First-principles data

| formula | symmetry | case | functional | result |
|---|---|---|---|---|
| BiFeO4 | I41md | transition: Néel | HSE06 fit to orders | molecular-field Néel point (HSE06 fit to ordered spin states) 302 K; Curie-Weiss temperature from HSE06 energy mapping -433 K; spin-wave bandwidth (HSE06, total-energy mapping) 32 meV; spin-wave velocity (HSE06, total-energy mapping) 9.7 km/s |
| FeMn2MoO6 | No. 1 | - | r2SCAN+U | shear elastic modulus 62 GPa; Young's modulus 165 GPa |